{"compound": "tetragonal lead zirconium niobium oxide (Pb2ZrNbO6)", "space_group": "P4/mmm", "method": "r2SCAN meta-GGA", "near-Fermi-level density of states (DOS, window half-width ≈ 0.2 eV) [states/eV per atom]": 0.330}
{"compound": "monoclinic intermetallic Ag4CuInSn2", "space_group": "Pm", "system": "-3% biaxial strain parallel to (010)", "method": "DFT (PBE)", "remark": "doubtful", "energy relative to the unstrained structure [meV/atom]": 8.351}
{"compound": "cubic BN", "space_group": "F-43m", "system": "+3% biaxial strain parallel to (111), zero out-of-plane strain", "method": "DFT (PBEsol)", "energy relative to the unstrained structure [meV/atom]": 32.55, "mean in-plane stress (negative in compression) [GPa]": 27.91}
{"compound": "tetragonal hafnium titanium nitride (HfTi6N7)", "space_group": "I4/mmm", "system": "+2% biaxial strain parallel to (001)", "method": "PET-OMat-S (machine-learned potential)", "mean atomic volume [Å³/atom]": 10.3}
{"compound": "tetragonal potassium lanthanum niobium oxide (KLaNb2O6)", "space_group": "P4/mmm", "method": "AM05", "mean atomic volume [Å³/atom]": 13.0}
{"compound": "monoclinic Ge2In2O7", "system": "under 5 GPa", "method": "DFT (PBE)", "maximum distance from In to its first-shell neighbors [Å]": 2.225, "change in cell volume [%]": -3.630}
{"compound": "trigonal Gd2O2Se", "space_group": "P-3m1", "system": "under uniaxial strain of -3.6% in the [0001] direction", "method": "DFT (PBE)", "lattice parameter a [Å]": 3.948, "unit-cell parameter c [Å]": 6.665, "volumetric mass density [g/cm3]": 7.852, "average nearest-neighbour interatomic distance [Å]": 2.409, "shortest bond length from O to its first coordination sphere [Å]": 2.266, "maximum distance from O to its first-shell neighbors [Å]": 2.347, "observed": "unstrained Gd2O2Se (hexagonal La2O3 type, P-3m1): a = 3.873, c = 6.854 Å"}
{"compound": "orthorhombic FeSSe", "space_group": "Pmn21", "system": "-2.4% biaxial strain parallel to (100)", "method": "DFT (PBEsol)", "maximum distance from S to its first-shell neighbors [Å]": 2.374, "strain component in the direction normal to (100) [%]": 1.421}
{"compound": "YInGa4N6", "space_group": "Cm", "method": "PET-MAD-S 1.6+D3(BJ) (machine-learned potential)", "G_Hill [GPa]": 75.36, "Young's modulus (Voigt–Reuss–Hill average) [GPa]": 196.9, "isotropic Poisson ratio (VRH)": 0.306, "polycrystalline P-wave velocity [km s⁻¹]": 6.633, "polycrystalline transverse sound velocity [km s⁻¹]": 3.505, "θ_D^el [K]": 498.9}
{"compound": "Sn3Zn2S5", "space_group": "I4/mmm", "method": "DFT (PBEsol)", "mean atomic volume [Å³/atom]": 21.1}
{"compound": "monoclinic ordered W0.75Mo0.25Se1.25Te0.75", "space_group": "Pm", "system": "shear strain of +5.4% between the [010] and [001] directions", "method": "PBE+D3(BJ)", "energy relative to the unstrained structure [meV/atom]": 4.682, "shear component of the stress tensor [GPa]": 1.196}
{"compound": "beta-quartz O2Si", "system": "+1.5% uniaxial deformation along [1-100], cell otherwise fixed", "method": "AM05", "energy relative to the unstrained structure [meV/atom]": 1.745, "applied uniaxial stress (σ > 0 for tension) [GPa]": 3.017}
{"compound": "rhombohedral N2SiZn", "space_group": "R3m", "method": "revTPSS", "calculated bandgap [eV]": 0.83}
{"compound": "Pb2Zr2N3F3", "space_group": "Pmmm", "method": "PET-MAD-S 1.6 (machine-learned potential)", "bulk modulus B_0 [GPa]": 125}
{"compound": "trigonal intermetallic Au5Pd3Sn8", "space_group": "P-3m1", "method": "DFT (PBE)", "near-Fermi-level density of states (DOS, window half-width ≈ 0.4 eV) [states/eV per atom]": 0.374}
{"compound": "wurtzite InSb", "method": "DFT (PBE)", "elastic constant C44 [GPa]": 15.93, "isotropic Poisson ratio (VRH)": 0.282, "empirical Vickers hardness estimate [GPa]": 2.914, "polycrystalline P-wave velocity [km s⁻¹]": 3.417, "polycrystalline transverse sound velocity [km s⁻¹]": 1.883, "θ_D^el [K]": 189.0, "observed": "InSb (F-43m): longitudinal speed of sound 3.66 km/s (298 K), transverse speed of sound 1.91 km/s (293 K), Debye temperature 202 K; InSb (sphalerite, F-43m): Poisson's ratio 0.27, Knoop hardness 2.2 GPa (25 g load)"}
{"compound": "hexagonal ordered Zr0.5Ti0.5N", "space_group": "P-6m2", "method": "DFT (PBEsol)", "remark": "doubtful", "average band velocity magnitude at E_F [10⁵ m/s]": 4.262}
{"compound": "orthorhombic Br2K2P2Zn3", "space_group": "Ima2", "system": "shear strain of +4.5% between the [001] and [100] directions", "method": "DFT (PBE)", "average nearest-neighbour interatomic distance [Å]": 2.610, "shortest bond length from K to its first coordination sphere [Å]": 3.391, "maximum distance from K to its first-shell neighbors [Å]": 4.367}
{"compound": "orthorhombic Bi2GeS2Te2", "space_group": "Imm2", "method": "PET-OMat-S (machine-learned potential)", "formation energy [eV/atom]": -0.13}
{"compound": "Mo2S3Se", "system": "sheet", "method": "HSE06@PBE", "calculated bandgap [eV]": 2.30}
{"compound": "PbGeCSe", "space_group": "R3m", "system": "on the lattice of PbSnCSe", "method": "rev-vdW-DF2", "average nearest-neighbour interatomic distance [Å]": 2.460, "⟨d⟩ from the Ge site to its 3 NNs [Å]": 2.147}
{"compound": "Hf3Zr3Al6C10", "space_group": "P3m1", "system": "+3% biaxial strain in the (11-20) plane", "method": "PET-OMAD-S (machine-learned potential)", "mean atomic volume [Å³/atom]": 12.4}
{"compound": "tungsten sulfide (WS2)", "system": "2D form, in-plane ε_xx = ε_yy = +0.8%", "method": "HSE06@PBE", "ionization potential [eV]": 5.89}
{"compound": "rhombohedral ordered Sn0.2Si0.8C", "space_group": "R3m", "system": "+1.5% biaxial strain parallel to (10-10)", "method": "DFT (PBEsol)", "mean atomic volume [Å³/atom]": 11.7}
{"compound": "rhombohedral cesium iron zirconium fluoride (Cs2Fe3ZrF12)", "space_group": "R-3m", "method": "DFT (PBE)", "remark": "doubtful: the gap is so narrow that the bands may be inverted", "effective mass of electrons [m₀]": 3.55}
{"compound": "WC-type NTa", "system": "under uniaxial strain of +3.6% in the [0001] direction", "method": "DFT-LDA", "near-Fermi-level density of states (DOS, window half-width ≈ 0.2 eV) [states/eV per atom]": 0.036}
{"compound": "Mo2VN3", "space_group": "Cmc21", "method": "MACE-MPA-0 (machine-learned potential)", "formation energy [eV/atom]": -0.57}
{"compound": "monoclinic titanium molybdenum platinum silicide (Ti2MoPtSi4)", "space_group": "Pm", "method": "r2SCAN meta-GGA", "shortest bond length from Mo to its first coordination sphere [Å]": 2.506, "maximum distance from Mo to its first-shell neighbors [Å]": 2.750}
{"compound": "CaSrSn2O6", "space_group": "P4/mmm", "method": "DFT-LDA", "remark": "doubtful: it includes the strain energy of another functional's geometry", "formation energy [eV/atom]": -2.50}
{"compound": "rhombohedral ordered RuGe0.75Sn0.25", "space_group": "R3", "method": "DFT (PBEsol)", "formation energy [eV/atom]": -0.23}
{"compound": "tetragonal titanium tin sulfide (TiSnS4)", "space_group": "I-4m2", "method": "DFT (PBE)", "mean atomic volume [Å³/atom]": 24.5}
{"compound": "hexagonal ordered CuSe0.5Te0.5", "space_group": "P-6m2", "method": "PET-OMat-S (machine-learned potential)", "mean atomic volume [Å³/atom]": 19.0}